Computed values

At the DFT-r2SCAN level, a pair made of H at an interstitial site and Y substituting for Hf in HfO2 (#29) (charge 0, C1 symmetry, local vibrational mode: the highest of 2, mainly a stretch of O-H) shows a ν_anh(0→1) of the uncoupled mode of 3405 cm⁻¹, a first overtone ν02 (anharmonic) of 6617 cm⁻¹, an anharmonically corrected fundamental band position after H-to-D exchange of 2512 cm⁻¹, an anharmonicity-corrected H/D isotopic wavenumber ratio of 1.355 and a percentage change in wavenumber from harmonic to anharmonic of -5.1 %.